Simulation summary

| Compound | Symmetry | System | Theory | Remark | Result |
|---|---|---|---|---|---|
| YNiCuZn | R3m, No. 160 | - | r2SCAN | - | lattice constant a 4.154 Å; lattice constant c 13.54 Å; density 6.807 g/cm³; mean distance to the nearest neighbour 2.516 Å |
| YNiIn2 | Cmcm, No. 63 | - | PBEsol | - | density of states within about 0.4 eV of the Fermi level 0.479 states/eV per atom |
| TiMoAuAl | Pmmm, No. 47 | - | SevenNet-0 (machine-learned potential) | without LO-TO splitting | highest zone-center phonon 280 cm-1 |
| In2Al2PAs3 | R3m, No. 160 | +3.38% shear strain between [1-100] and [11-20] | HISS | - | lowest optical phonon at the zone centre (negative if imaginary) 48.62 cm⁻¹ |